{"compound": "Mo5Si3", "space_group": "I4/mcm", "system": "Si on Mo's site paired with one Mo vacancy", "method": "RPBE", "remark": "the same calculation in r2SCAN missed its lab check on diffusion in compounds", "migration energy Em (∥ c) [eV]": 2.29, "defect formation energy plus migration barrier along the c axis, stoichiometric crystal at 300 °C [eV]": 5.09, "activation energy for c-axis migration, measured from the lowest-lying metastable configuration on the path [eV]": 1.91}
{"compound": "an O vacancy in amorphous Ga-Zn oxide (Ga:Zn = 2:1)", "system": "168-atom sample no. 2", "method": "HSE06 + transition-state theory with r²SCAN prefactors", "remark": "a learned potential made the glass; not checked against measurements", "Ea of defect diffusion in charge state +2, 100–400 °C [eV]": 1.63, "log10 of the diffusion pre-exponential factor D0 in cm²/s, charge state +2, 100 to 400 °C": 0.0}
{"compound": "Mo(CH3)Br3 adsorbed on Mo(110)", "method": "optB88-vdW//rev-vdW-DF2", "remark": "the same calculation in rev-vdW-DF2 missed its lab check; some starts fell apart, so it may be short-lived", "energy of formation from Mo(s), HBr(g), CH4(g) and H2(g) [eV]": -5.15}
{"compound": "a free-standing (001) film of 6 cation layers cut from polar orthorhombic (Pca21) Hf0.5Zr0.5O2", "system": "polar axis c, Hf and Zr in alternate planes, with 1 × (O replaced by NH) on each face per 26 Å² cell, faces named by its polarization as cut", "method": "LDA on r²SCAN+rVV10 geometries", "remark": "not checked against measurements; the film left that phase as it relaxed, and what it became depends on the search", "slab excess energy over the bulk crystal and isolated NH3 and H2O at 0 K, divided by the combined area of both faces [J m-2]": 2.382, "energy with respect to the bulk monoclinic (P21/c) phase and isolated NH3 and H2O molecules at 0 K [meV per cation]": 699.2}
{"compound": "Pca2₁ HfO2 with 6.25% Sc on cation sites, compensated by vacancies on 1.56% of O sites", "system": "(111) film, +1% epitaxial strain, one Hf30Sc2O63 SQS supercell", "method": "r²SCAN+rVV10", "effective CN of Sc": 6.2, "mean bond distance of Sc to its bonded neighbours [Å]": 2.140, "effective CN of Hf": 6.7, "mean bond distance of Hf to its bonded neighbours [Å]": 2.134, "effective CN of O": 3.4, "mean bond distance of O to its bonded neighbours [Å]": 2.134}
{"compound": "gaseous Al(SH)2", "system": "name: bis(sulfanyl)aluminium", "method": "binary-encounter-Bethe (BEB) theory on Hartree-Fock orbitals with an ωB97M-V threshold", "remark": "not checked against measurements", "peak total electron-impact ionisation cross-section [Å²]": 11.4, "position of the maximum in the electron ionisation cross-section [eV]": 57}
{"compound": "the reaction CH2CO* → CH2* + CO* on Si-terminated MnP-type RhSi(011) (axes b < a < c)", "method": "optB88-vdW//rev-vdW-DF2", "remark": "not checked against measurements", "ΔrE for separately adsorbed species [eV]": 0.16}
{"compound": "O interstitial in amorphous In-Zn-O (In:Zn = 1:5)", "system": "at a site where it rests at charge 0 as a peroxide ion, with O bonded to Zn at 1.99 Å, In at 2.21 Å, and O bonded to Zn at 2.03 Å, In at 2.20 Å, In at 2.47 Å", "method": "HISS", "remark": "a learned potential made the glass; not checked against measurements, and a related check on crystals missed; one site in one model", "(0/-2) charge transition level below the CBM [eV]": 1.13, "(0/-2) charge transition level above the VBM [eV]": 1.90}
{"compound": "an isolated pair of neutral Zr and Ag atoms", "system": "lowest electronic state found, relative to the separate atoms", "method": "scalar-relativistic LDA", "remark": "not checked against measurements", "V(r = 0.3 Å) [eV]": 11047.7, "V(r = 0.35 Å) [eV]": 7568.0, "V(r = 0.4 Å) [eV]": 5279.0, "V(r = 0.45 Å) [eV]": 3722.0, "V(r = 0.5 Å) [eV]": 2711.7, "V(r = 0.6 Å) [eV]": 1548.7}
{"compound": "otherwise H-terminated Si(110)", "system": "reaction SiH3CH3(g) → SiH3* + CH3* (dissociative adsorption) at two top atoms that surface each other across a trough (bare Si and bare Si), surface supercell of 1.25 nm²", "method": "transition-state theory on HSE06-D3(BJ)//r²SCAN+rVV10", "remark": "r2SCAN+rVV10 missed its lab check on barriers", "log₁₀ of the rate of crossing the barrier from the gas, per free site, in s⁻¹, at p = 1 Torr and T = 400 °C": -0.2, "log₁₀ of the rate of crossing the barrier from the gas, per free site, in s⁻¹, at p = 1 Torr and T = 600 °C": 0.3, "log₁₀ of the rate of crossing the barrier from the gas, per free site, in s⁻¹, at p = 1 Torr and T = 800 °C": 0.7, "log₁₀ of the rate of crossing the barrier from the gas, per free site, in s⁻¹, at p = 1 Torr and T = 1000 °C": 1.0, "log10 of the rate coefficient in s⁻¹ for crossing the barrier out of the adsorbed state at 400 °C": 6.7, "log10 of the rate coefficient in s⁻¹ for crossing the barrier out of the adsorbed state at 600 °C": 7.6}
{"compound": "gas-phase reaction Ti(iBu)Cl3 → TiCl3 + iBu", "method": "r²SCAN-D4//PBE0-D3(BJ)", "reaction enthalpy for bond cleavage at 298 K [kJ/mol]": 214.7}
{"compound": "a (001) superlattice of rutile TiO2 and SnO2", "system": "5 and 1 cation planes in turn, stress-free, space group Cmcm, the ideal rutile cell's axes a ≤ b", "method": "PBEsol", "remark": "the same calculation in r2SCAN+rVV10 missed its lab check; the rutile cell can't hold a distortion that may lower it; undoped rutile TiO2 comes out much too soft", "a-axis soft-mode frequency [cm-1]": 75, "soft-mode wavenumber along b [cm-1]": 75, "soft-mode frequency ωs in the c direction [cm-1]": 51, "a-axis soft-mode contribution normalized to the a-axis ionic dielectric constant": 0.54, "fraction of the b-axis ionic permittivity due to the soft mode": 0.54, "relative weight of the soft mode in the phonon part of the permittivity (E ∥ c)": 0.76}
{"compound": "gas-phase dissociation c-C3F6⁻ → C3F5 (SMILES F[C]1C(F)(F)C1(F)F) + F⁻", "system": "parent molecule: hexafluorocyclopropane", "method": "ωB97M-V//ωB97X-D3(BJ)", "remark": "not checked against measurements", "dissociation energy D_0 [eV]": 1.91}
{"compound": "amorphous Ga2O3", "system": "O atom (bonded to 3 Ga; 3.06 Å from the defect) at an O vacancy holding two H (charge +2; as one H on metal and a hydroxyl; the missing O was bonded to 4 Ga; nearest metals Ga at 1.8 Å, Ga at 2.1 Å, Ga at 2.2 Å, Ga at 2.4 Å and Ga at 3.3 Å)", "method": "r2SCAN", "remark": "such values missed their lab check; a learned potential made the glass", "nuclear quadrupole coupling constant C_Q of ¹⁷O [MHz]": 6.54, "electric field gradient asymmetry parameter": 0.31}
{"compound": "formation of cyclo[CH2CH2CH2CHCH2CH2CHCH]* and H* from cyclo[CH2CH2CH2CH2CH2CH2CHCH]* on the Ir(111) facet", "method": "RPBE//rev-vdW-DF2", "remark": "not checked against measurements", "ΔrE for separately adsorbed species [eV]": 0.80}
{"compound": "reaction Al(CH3CH(CH2)CH3)3Cl* + ScCp2* → Sc(CH3CH(CH2)CH3)Cp2* + Al(CH3CH(CH2)CH3)2Cl* on Al/Sc-terminated Al3Sc(111)", "method": "harmonic transition-state theory on rev-vdW-DF2", "remark": "this method missed its lab check on barriers; a pose with a barely broken bond is lower", "log10 of the backward rate constant in site⁻¹ s⁻¹ at 300 °C and unit coverages": -1.8}